Q: What does GGA-PBEsol give for RbSrSb (P4/nmm)?
A: The C44 is 4.28 GPa, the Poisson's ratio (Hill) is 0.308, the polycrystalline longitudinal sound velocity is 2.640 km/s, the polycrystalline transverse sound velocity is 1.390 km/s and the θ_D from the mean sound velocity is 130.8 K.

Task: estimate the r²SCAN0 result for cubic CaH2 (calcium dihydride) (No. 225).
Answer: onset energy of strong light absorption (abs. coeff. 10/μm) 5.225 eV, reflectance R at λ = 589 nm 8.678 %, refractive index n (λ = 589 nm) 1.835, optical extinction coefficient at a wavelength of 589 nm 0.000, refractive index n (λ = 193 nm) 2.254 and optical extinction coefficient at a wavelength of 193 nm 1.184

Task: estimate the r²SCAN result for tetragonal La5PSe4 (No. 139).
Answer: length of lattice vector a 4.310 angstrom and unit-cell edge length c 30.51 angstrom

Q: What does r²SCAN+SOC give for a neutral vacant tellurium site (Va_Te) in cubic Sr4SbTe3 (No. 221) (periodic cell with 32 atoms)?
A: The DOS near E_F (about ±0.4 eV) is 0.384 states/eV per atom.